{"formula": "NbPd8", "case": "(100) surface slab, parent-cubic {110} orientation, thickness of about 8 Å, with replacement of the outermost palladium by silver", "xc": "r2SCAN", "workfunction [eV]": 4.34}
{"formula": "Zr6CO", "sg": "R32", "case": "neutral C interstitial, 32-atom cell", "xc": "r2SCAN", "maximum displacement of a host atom from its unrelaxed position [Å]": 0.071}
{"formula": "stannite Cu2GeSe4Zn", "case": "In_Cu, sublattice concentration 1/10", "xc": "r2SCAN-L", "remark": "doubtful: it includes the strain energy of another functional's geometry", "substitutional energy [eV]": 0.61}
{"formula": "S3SeSnZr", "sg": "Pm, monoclinic", "xc": "r2SCAN+rVV10", "average volume per atom [Å³ per atom]": 23.9}
{"formula": "La5Cu4Zn", "sg": "P4/mmm", "case": "(110) surface, 10.2 Å film", "xc": "r2SCAN", "⟨dNN⟩ [Å]": 2.943, "distance between the top and bottom atomic planes of the slab [Å]": 8.019, "closest atom–atom distance [Å]": 2.905}
{"formula": "Heusler Ga2IrLi", "case": "Ga_Li[0], 32 atoms per supercell", "xc": "r2SCAN", "average nearest-neighbor outward relaxation at the defect site [Å]": 0.070, "maximum displacement of a host atom from its unrelaxed position [Å]": 0.317}
{"formula": "Mn5Ge", "sg": "Cmmm", "case": "(100) surface, 7.4 Å film", "xc": "PBEsol", "remark": "doubtful", "net magnetic moment μ [μ_B/atom]": 0.90}
{"formula": "RuSn2", "sg": "I4/mcm, tetragonal", "case": "Ti_Sn, sublattice concentration 1/16", "xc": "r2SCAN", "substitutional energy [eV]": -0.65}
{"formula": "Co", "sg": "Fm-3m", "case": "Cd substituting for Co, 1 in 27", "xc": "HSE06", "remark": "doubtful: it includes the strain energy of another functional's geometry", "substitutional energy [eV]": 1.34}
{"formula": "PtNiCuAl3", "sg": "P3m1", "case": "neutral Pt vacancy, 36-atom cell", "xc": "r2SCAN", "average nearest-neighbor outward relaxation at the defect site [Å]": -0.105, "maximum displacement of a host atom from its unrelaxed position [Å]": 0.136}
{"formula": "GeRu5Sc6(0 0 1) surface", "sg": "Immm, orthorhombic", "case": "13.5-Å-thick slab", "xc": "HSE06", "calculated band-gap energy [eV]": 0.00}
{"formula": "Li2O3Zr(0 1 0) surface", "sg": "Cmmm, orthorhombic", "case": "19.0-Å-thick slab", "xc": "LDA", "ionization potential (IP) [eV]": 6.20}
{"formula": "C2Mg", "sg": "P42/mnm, tetragonal", "case": "Ru_Mg, 25% Ru doping", "xc": "LDA", "remark": "doubtful", "M_tot per cell [μ_B]": 0.361, "highest spin moment of any atom [μ_B]": 0.252}
{"formula": "IrO2", "sg": "P42/mnm", "case": "Re substituting for Ir, 1 in 8", "xc": "r2SCAN", "remark": "doubtful", "substitutional energy [eV]": -2.01}
{"formula": "Co4Al5Si", "sg": "C2/m", "case": "(010) surface, 4.0 Å film", "xc": "HSE06", "DOS near EF (about ±0.2 eV) [states/eV per atom]": 0.547}
{"formula": "SnV4W4", "sg": "Imm2, orthorhombic", "xc": "r2SCAN", "remark": "doubtful", "formation energy referenced to the I4/mmm phases of V8Sn and W8Sn [meV atom⁻¹]": -24.54}
{"formula": "Pd4Ni5", "sg": "I4/mmm", "case": "neutral Pd vacancy, 27-atom cell, Ni-rich", "xc": "PBEsol", "formation enthalpy [eV]": 1.83}
{"formula": "AuGe3Sr2", "sg": "Fmmm, orthorhombic", "case": "V_Ge[0] (site 2 of 2), 24 atoms per supercell", "xc": "PBEsol", "DOS near EF (about ±0.4 eV) [states/eV per atom]": 0.361}
{"formula": "Ca2Ge3Pd4Sn", "sg": "C222, orthorhombic", "xc": "r2SCAN+SOC", "DOS near EF (about ±0.4 eV) [states/eV per atom]": 0.434}
{"formula": "AlC2PV4(11-20) surface", "sg": "P-6m2, hexagonal", "case": "7.4-Å-thick slab", "xc": "PBEsol", "DOS near EF (about ±0.2 eV) [states/eV per atom]": 0.856}
{"formula": "Al3Pt2(11-20) surface", "sg": "P-3m1, trigonal", "case": "4.2-Å-thick slab", "xc": "vdW-DF-cx", "workfunction [eV]": 4.70}
{"formula": "Se2Te", "case": "ultrathin sheet", "xc": "PBEsol", "ionization potential (IP) [eV]": 5.56}
{"formula": "O7Sc2Zr2(0 1 0) surface", "sg": "C2/m, monoclinic", "case": "4.4-Å-thick slab", "xc": "HSE12", "electron affinity χ [eV]": 1.79}
{"formula": "scheelite-type O4VY", "sg": "I41/a, tetragonal", "case": "W_V, sublattice concentration 1/4", "xc": "PBEsol", "M_tot per cell [μ_B]": 1, "highest spin moment of any atom [μ_B]": 0.241}